NbCu2 [P6/mmm]; BLYP (remark: without LO-TO splitting); highest zone-center phonon 232 cm-1
PtRh3Al [Imm2, no. 44]; SevenNet-l3i5 (machine-learned potential) (remark: doubtful: it relaxed to a cell whose proportions differ from the given one's by over 8%; without LO-TO splitting); highest zone-center phonon 273 cm-1
Pb3SSe2 [P-3m1, no. 164], -0.75% biaxial strain in the (0001) plane; r²SCAN (remark: without LO-TO splitting); highest zone-center phonon 205 cm-1
AgCuF6 [P312, no. 149]; PET-MAD-S 1.6 (machine-learned potential) (remark: without LO-TO splitting); highest zone-center phonon 549 cm-1
ZrCo5 [P6/mmm]; MACE-MPA-0 (machine-learned potential) (remark: without LO-TO splitting); highest zone-center phonon 302 cm-1
L12 TiPd3, +1.2% biaxial strain in the (111) plane; HSE (remark: without LO-TO splitting); highest zone-center phonon 216 cm-1
Mg2ZrVN4 [P2/m, no. 10]; SevenNet-0 (machine-learned potential) (remark: without LO-TO splitting); highest zone-center phonon 590 cm-1
InGa3Al2N6 [C222, no. 21], -3% biaxial strain in the (001) plane, other dimensions held; GGA-PBEsol (remark: without LO-TO splitting); highest zone-center phonon 762 cm-1
Sc4CoAg2Ga [R-3m, no. 166]; GGA-PBEsol (remark: without LO-TO splitting); highest zone-center phonon 240 cm-1
Co3AgCu4 [Pmm2, no. 25]; EAM (force field) (remark: without LO-TO splitting); highest zone-center phonon 279 cm-1
C17H10FN3O2 [P-1], at 3 GPa; PET-OMat-S+D3(BJ) (machine-learned potential) (remark: without LO-TO splitting); highest zone-center phonon 3260 cm-1
AgBSi4N4 [P-43m, no. 215]; BLYP (remark: without LO-TO splitting); highest zone-center phonon 1190 cm-1
Ir3CuAl6 [P3m1, no. 156]; MACE-MPA-0 (machine-learned potential) (remark: without LO-TO splitting); highest zone-center phonon 371 cm-1
CsIBr2 [P63/mmc, no. 194]; r²SCAN (remark: without LO-TO splitting); highest zone-center phonon 203 cm-1
AsCl3 [R-3, no. 148]; MACE-MPA-0+D3(BJ) (machine-learned potential) (remark: without LO-TO splitting); highest zone-center phonon 390 cm-1
Cu2GaFeO4 [P-6m2]; MACE-MPA-0 (machine-learned potential) (remark: without LO-TO splitting); highest zone-center phonon 656 cm-1
Co3GaC [Pm-3m, no. 221]; MACE-MPA-0 (machine-learned potential) (remark: without LO-TO splitting); highest zone-center phonon 563 cm-1
Zr2BiN [P63/mmc, no. 194]; SevenNet-0 (machine-learned potential) (remark: doubtful: it relaxed to a cell whose proportions differ from the given one's by over 8%; without LO-TO splitting); highest zone-center phonon 429 cm-1
Co2PtNi [Pmma, no. 51]; EAM (force field) (remark: without LO-TO splitting); highest zone-center phonon 291 cm-1
CsAuBr2I [I4/mmm, no. 139]; PBEsol+D3(BJ) (remark: doubtful: this method may have relaxed the cell to another structure than the given one; without LO-TO splitting); highest zone-center phonon 186 cm-1
AlTa3C4 [C2/m]; MACE-MPA-0 (machine-learned potential) (remark: without LO-TO splitting); highest zone-center phonon 676 cm-1
Zn7S2Te5 [R3m, no. 160]; Stillinger-Weber (force field) (remark: without LO-TO splitting); highest zone-center phonon 406 cm-1
Ru7Ga3 [C2/m, no. 12]; MACE-MPA-0 (machine-learned potential) (remark: without LO-TO splitting); highest zone-center phonon 219 cm-1
Fe3Zn [I4/mmm, no. 139]; MACE-MPA-0 (machine-learned potential) (remark: doubtful: it relaxed to a cell whose proportions differ from the given one's by over 8%; without LO-TO splitting); highest zone-center phonon 210 cm-1